monoclinic ZrO₂, magnesium-fluorine pair (Mg_Zr–F_O), charge 0, spin 1/2, on the O site with 3 Zr at a mean 2.09 Å, about C1 symmetry, nucleus: Zr with 7 O at 2.05 to 2.25 Å, 2.25 Å from the atom with the most spin; DD-PBE0 on HSE06 geometries (remark: this charge is never the stable one; the isotropic part is numerically unsure by about 3 MHz; the isotropic part lacks core polarization); isotropic ⁹¹Zr hyperfine coupling a 9.53 MHz